gas-phase proton-transfer reaction Hf(OH)<sub>3</sub>Cl + H<sub>2</sub>O → Hf(OH)<sub>4</sub> + HCl; CCSD(T)//ωB97X-D3(BJ) (remark: the same calculation in ωB97M-V missed its lab check on activation energies; the saddle lies below the separated products; its basis overbinds saddles with such heavy atoms, so the barrier is probably too low); activation enthalpy at 298 K (from separated reactants, singlet path) 21.1 kJ/mol